r2SCAN+U and HSE06 predicts that Gd3FeO6 (Cmc21) has an elastic stiffness constant C11 of 241 GPa, an elastic stiffness constant C12 of 82.2 GPa, an elastic stiffness constant C13 of 92.3 GPa, an elastic stiffness constant C22 of 232 GPa, an elastic stiffness constant C23 of 91.1 GPa and an elastic stiffness constant C33 of 290 GPa.
r2SCAN+rVV10 and r2SCAN gives Mg2Cd2TeSe3 (C2, monoclinic) an elastic stiffness constant C11 of 69.1 GPa, an elastic stiffness constant C12 of 43.3 GPa, an elastic stiffness constant C13 of 34.5 GPa, an elastic stiffness constant C22 of 60.0 GPa, an elastic stiffness constant C23 of 43.1 GPa and an elastic stiffness constant C33 of 68.5 GPa.
r2SCAN gives GaAl2N3 (Cc, monoclinic) an elastic stiffness constant C46 of -53.1 GPa.
r2SCAN+U and HSE06 predicts that CaLaFeSnO6 (Pc, monoclinic) has an elastic stiffness constant C44 of 97.3 GPa, an elastic stiffness constant C55 of 83.9 GPa, an elastic stiffness constant C66 of 75.4 GPa, an elastic stiffness constant C15 of 2.0 GPa, an elastic stiffness constant C25 of 3.1 GPa and an elastic stiffness constant C35 of -4.3 GPa.
r2SCAN gives ZnS (P3m1, trigonal) an elastic stiffness constant C11 of 133 GPa, an elastic stiffness constant C12 of 57.2 GPa, an elastic stiffness constant C13 of 45.4 GPa, an elastic stiffness constant C33 of 146 GPa, an elastic stiffness constant C44 of 30.8 GPa and an elastic stiffness constant C14 of -10.0 GPa.
r2SCAN gives ScTaO4 (Pnc2, orthorhombic) an elastic stiffness constant C11 of 307 GPa, an elastic stiffness constant C12 of 157 GPa, an elastic stiffness constant C13 of 99.2 GPa, an elastic stiffness constant C22 of 286 GPa, an elastic stiffness constant C23 of 159 GPa and an elastic stiffness constant C33 of 271 GPa.
r2SCAN+rVV10 and r2SCAN predicts that PtP2S6 (C2, monoclinic) has an elastic stiffness constant C11 of 116 GPa, an elastic stiffness constant C12 of 31.1 GPa, an elastic stiffness constant C13 of 5.7 GPa, an elastic stiffness constant C22 of 117 GPa, an elastic stiffness constant C23 of 6.0 GPa and an elastic stiffness constant C33 of 34.7 GPa.
PBEsol+U gives ZrNbO4 (I41md, tetragonal) an elastic stiffness constant C11 of 435 GPa, an elastic stiffness constant C12 of 32.5 GPa, an elastic stiffness constant C13 of 178 GPa, an elastic stiffness constant C33 of 362 GPa, an elastic stiffness constant C44 of 82.7 GPa and an elastic stiffness constant C66 of 36.2 GPa.
r2SCAN gives Cu3NbSe3S (R3m, rhombohedral) an elastic stiffness constant C11 of 75.4 GPa, an elastic stiffness constant C12 of 22.4 GPa, an elastic stiffness constant C13 of 25.1 GPa, an elastic stiffness constant C33 of 63.7 GPa, an elastic stiffness constant C44 of 29.6 GPa and an elastic stiffness constant C14 of 7.2 GPa.
r2SCAN predicts that Ag3SnF7 (Cm, monoclinic) has an elastic stiffness constant C11 of 84.3 GPa, an elastic stiffness constant C12 of 59.0 GPa, an elastic stiffness constant C13 of 53.7 GPa, an elastic stiffness constant C22 of 67.4 GPa, an elastic stiffness constant C23 of 63.0 GPa and an elastic stiffness constant C33 of 80.9 GPa.
r2SCAN predicts that Cu2ZnSiSe3S (Cm, monoclinic) has an elastic stiffness constant C46 of -0.6 GPa.
r2SCAN predicts that GaAl2P3 (Cc) has an elastic stiffness constant C44 of 47.4 GPa, an elastic stiffness constant C55 of 47.4 GPa, an elastic stiffness constant C66 of 57.8 GPa, an elastic stiffness constant C15 of 15.0 GPa, an elastic stiffness constant C25 of -14.9 GPa and an elastic stiffness constant C35 of -0.1 GPa.
r2SCAN+rVV10 and r2SCAN predicts that CuGa2AsTe2 (I-4m2, tetragonal) has an elastic stiffness constant C11 of 113 GPa, an elastic stiffness constant C12 of 27.2 GPa, an elastic stiffness constant C13 of 48.4 GPa, an elastic stiffness constant C33 of 92.8 GPa, an elastic stiffness constant C44 of 42.5 GPa and an elastic stiffness constant C66 of 22.0 GPa.
r2SCAN and HSE06 gives BaCrTeO6 (C2) an elastic stiffness constant C11 of 226 GPa, an elastic stiffness constant C12 of 97.8 GPa, an elastic stiffness constant C13 of 53.6 GPa, an elastic stiffness constant C22 of 212 GPa, an elastic stiffness constant C23 of 50.9 GPa and an elastic stiffness constant C33 of 117 GPa.
r2SCAN+U and HSE06 predicts that Ni2GaSbO6 (R3, rhombohedral) has an elastic stiffness constant C11 of 346 GPa, an elastic stiffness constant C12 of 152 GPa, an elastic stiffness constant C13 of 132 GPa, an elastic stiffness constant C33 of 308 GPa, an elastic stiffness constant C44 of 94.2 GPa and an elastic stiffness constant C14 of 8.1 GPa.
r2SCAN+rVV10 and r2SCAN gives KPrSiS4 (P21) an elastic stiffness constant C46 of -0.9 GPa.